Q: What does MACE-MPA-0 (machine-learned potential) give for tetragonal CaRhFeP2 (I-4m2, #119)?
A: The volume is 15.1 Å³ per atom.

Q: What does vdW-DF give for SrCd5Bi4 (P-3m1) (-0.5% uniaxial strain along [11-20])?
A: The density of states within about 0.2 eV of the Fermi level is 0.267 states/eV per atom.

Task: estimate the TPSSh result for monoclinic MgVI4 (C2/m, #12) (spin-parallel state).
Answer: calculated band gap 2.77 eV

Q: What does r²SCAN give for CrNbCN (C2/m)?
A: The volume is 10.1 Å³ per atom.

Q: What does r2SCAN+D3(BJ) give for triclinic C18H12N2Se2 (P-1, #2) (P = 6 GPa)?
A: The volume is 8.5 Å³ per atom.

Task: estimate the vdW-DF-cx result for hexagonal NiZn2In (P63/mmc, #194) (keeping the NiZn2Al lattice).
Answer: calculated band gap 0.00 eV

Q: What does PBEsol+DMFT give for monoclinic PtFeP2 (P21/m, #11)?
A: The calculated band gap is 0.00 eV.

Q: What does B3LYP give for monoclinic C6H11I3N2O (P21/c, #14) (P = 2 GPa)?
A: The calculated smallest direct gap is 3.268 eV.

Task: estimate the SevenNet-l3i5 (machine-learned potential) result for BaNiPdP4 (I-4m2).
Answer: shear modulus (Hill average) 30.93 GPa, Young's modulus (Hill average) 84.08 GPa, elastic constant C11 148.7 GPa, elastic constant C12 72.64 GPa, elastic constant C13 78.80 GPa and elastic constant C33 139.0 GPa

Q: What does MACE-MPA-0 (machine-learned potential) give for hexagonal Pb6Se5S (P-62m, #189)?
A: The formation energy is -0.52 eV per atom.

Task: estimate the GGA-PBEsol result for Co3Au3Sn2 (Pm) (+2% uniaxial strain along [010]).
Answer: lattice constant a 5.240 Å, lattice constant b 4.341 Å, lattice constant c 5.482 Å, density 13.39 g/cm³, mean distance to the nearest neighbour 2.622 Å and shortest distance from Co to its first shell of neighbours 2.573 Å

Q: What does r²SCAN give for cubic ZrIr3B (Pm-3m, #221)?
A: The reflectance at 589 nm is 39.01 %, the refractive index at 589 nm is 3.989, the extinction coefficient at 589 nm is 1.128, the refractive index at 193 nm is 1.519 and the extinction coefficient at 193 nm is 2.162.

Task: estimate the r2SCAN+SOC result for Au4In3Sn3Sb2 (R3m).
Answer: density of states within about 0.4 eV of the Fermi level 0.406 states/eV per atom

Task: estimate the GGA-PBEsol result for tetragonal MgInAlTe4 (I-4, #82).
Answer: calculated band gap 1.29 eV

Q: What does HSE give for Sc2AuIn (P4/mmm)?
A: The bulk modulus is 86 GPa.

Task: estimate the rVV10 result for rhombohedral CS14 (R-3m, #166) (P = 0.5 GPa) (remark: without LO-TO splitting).
Answer: highest zone-center phonon 1483 cm⁻¹

Task: estimate the PBEsol+DMFT result for BaFePtP2 (F222).
Answer: largest lasting moment of a d shell in the paramagnet 0.926 μB, largest instantaneous moment of a d shell 1.929 μB and mass enhancement of the quasiparticles 1.880

Task: estimate the MACE-MPA-0 (machine-learned potential) result for Ti2Nb4Ni9 (C2/m).
Answer: formation energy -0.20 eV per atom

Task: estimate the GGA-PBEsol result for tetragonal Ti4VN4 (I4/m, #87) (remark: without LO-TO splitting).
Answer: highest zone-center phonon 675 cm⁻¹

Task: estimate the EAM (force field) result for Ti3Cu (Pm-3m) (-0.5% biaxial strain in the (110) plane).
Answer: energy relative to the unstrained cell 0.479 meV/atom and mean in-plane stress, positive in tension -0.939 GPa

Q: What does N12 give for rhombohedral Sc3Ti2N4 (R-3m, #166)?
A: The formation energy is -1.53 eV per atom.

Task: estimate the WC result for tetragonal UCo2Ge2 (I4/mmm, #139) ((001)-plane biaxial strain: +0.8%) (remark: doubtful: the cells may be in different spin or electronic states, so their differences needn't come from the stated change).
Answer: density of states within about 0.2 eV of the Fermi level 2.696 states/eV per atom and largest spin moment on one atom 0.000 μB

Task: estimate the r²SCAN result for Sc5Ni (C2/m).
Answer: lattice constant a 11.11 Å, lattice constant b 3.316 Å, lattice constant c 7.663 Å, density 3.595 g/cm³, mean distance to the nearest neighbour 2.794 Å and β of the conventional cell 112.0 °

Task: estimate the BEEF-vdW result for hexagonal PtNi9 (P-6m2, #187) (FM) (remark: doubtful: it includes the strain energy of another functional's geometry).
Answer: formation energy 0.09 eV per atom
Measurements on Pt0.1Ni0.9 (alloy, Fm-3m) find a formation enthalpy of -2.72 kJ/mol (298 K, solid solution, from solid Pt and Ni).

Q: What does rigid-ion Morse (force field) give for cubic perovskite BaSiO3 (Pm-3m)?
A: The lowest optical phonon at the zone centre (negative if imaginary) is -219.4 cm⁻¹.

Q: What does SevenNet-0+D3(BJ) (machine-learned potential) give for monoclinic CdAl4Se7 (C2/c, #15)?
A: The lowest optical phonon at the zone centre (negative if imaginary) is -35.29 cm⁻¹.

Q: What does BEEF-vdW give for Mn5CoSn6 (Immm) (remark: doubtful: it includes the strain energy of another functional's geometry)?
A: The formation energy is 0.02 eV per atom.

Task: estimate the HSE result for triclinic Ba4SnGe3O12 (P1, #1) (+2% biaxial strain parallel to (001), zero out-of-plane strain).
Answer: calculated band gap 4.64 eV

Q: What does PET-OMat-S (machine-learned potential) give for rhombohedral NiNbO3 (R-3c, #167)?
A: The bulk modulus is 189 GPa.

Q: What does r²SCAN give for NiAgCu6 (Pmm2) (+2% biaxial strain in the (010) plane, other dimensions held)?
A: The density of states within about 0.2 eV of the Fermi level is 0.385 states/eV per atom, the energy relative to the unstrained cell is 10.54 meV/atom and the mean in-plane stress, positive in tension is 6.535 GPa.

Q: What does r²SCAN give for cubic tetramanganese nitride (Mn4N) (Pm-3m, #221) (uniaxial strain ε = +0.8% along [111])?
A: The density of states within about 0.2 eV of the Fermi level is 0.847 states/eV per atom, the spin polarisation near the Fermi level is -64.96 % and the largest spin moment on one atom is 3.972 μB.
Measurements on unstrained Mn4N (ε, Pm-3m) find an ordered moment of 3.53 μB (for Mn, 300 K, corner site Mn I (0,0,0), neutron diffraction).

Q: What does PET-OMAD-S (machine-learned potential) give for cubic Zr4Rh4SbAs3 (P-43m, #215)?
A: The volume is 18.8 Å³ per atom.